First-principles data

r2SCAN meta-GGA run on PbScIO6(11-20) surface (P312), slab thickness = 8.1 Å finished: IP = 7.45 eV
r2SCAN meta-GGA run on V16SiC4 (C2/m), neutral vacant vanadium site (site 3 of 6), 42-site supercell finished: maximum host-atom displacement Δr_max = 0.149 Å
DFT (PBEsol) run on GaRhSe3, neutral vacant gallium site in a sheet, 20-site supercell finished: electron affinity = 5.36 eV
HSE06 hybrid DFT run on Ir3Y2LaMg3(010) surface (Amm2), slab thickness = 6.3 Å (remark: doubtful) finished: E_vac − E_F = 3.19 eV